## In2AsPS6 (Imm2, orthorhombic)
r²SCAN results
volume: 25.5 Å³/atom

## SmSc2O4Cl (P4/mmm)
LDA+U+SOC results
net moment: 0.62 μB/atom

## Hf3ZrS5Te3 (P3m1)
optB88-vdW results
energy of formation: -1.49 eV/atom

## Na2TlCl5 (I4mm, tetragonal)
HSE06 results
energy of formation: -1.27 eV/atom

## Rh4Zn3Sn (I4/mmm)
PET-MAD-S 1.6 (machine-learned potential) results
shear modulus (Hill average): 82.46 GPa
Young's modulus (Hill average): 213.4 GPa
elastic constant C11: 289.4 GPa
elastic constant C12: 104.0 GPa
elastic constant C13: 124.3 GPa
elastic constant C33: 270.5 GPa

## PtSn4 (Ccce, orthorhombic)
HSE12 results
density of states within about 0.2 eV of the Fermi level: 0.210 states/eV per atom

## SrPbHf2O6 (Imm2), +0.75% biaxial strain in the (100) plane
HSE06 results
calculated smallest direct gap: 4.955 eV
median energy of the optical transitions: 8.878 eV
energy relative to the unstrained cell: 1.435 meV/atom
mean in-plane stress, positive in tension: 2.477 GPa

## MnPdP (Pmmn, orthorhombic), 90° spiral magnetic order
PBEsol results
calculated band gap: 0.00 eV

## InCr5S8 (C2/m)
r²SCAN results
remark: doubtful: it includes the strain energy of another functional's geometry
energy of formation: -0.95 eV/atom

## CdMg2ZnTe4 (Pmm2)
HSE06 results
calculated smallest direct gap: 2.361 eV

## YLi2Sn2 (P4/nmm, tetragonal)
r²SCAN results
remark: doubtful: it relaxed to a cell whose proportions differ from the given one's by over 8%
volume: 22.3 Å³/atom

## SrAuAl2Ge (I4mm, tetragonal), under 1 GPa
HSE06 results
calculated band gap: 0.00 eV